Computed values

At the rev-vdW-DF2 level, an ordered monolayer of the aminosilane C8H21NSi (O-H* + R-SiMe2(NMe2) → O-SiMe2R* + HNMe2, R = butyl) on hydroxylated rutile SnO2(110), with 4.7 terminal OH and 4.7 bridging OH per nm² (remark: not checked against measurements; sensitive to the slab's thickness; a small difference, which magnifies errors) shows a reaction energy per additional molecule as coverage goes from 2.33 to 3.11 nm⁻² (negative if favourable) of 0.6 eV.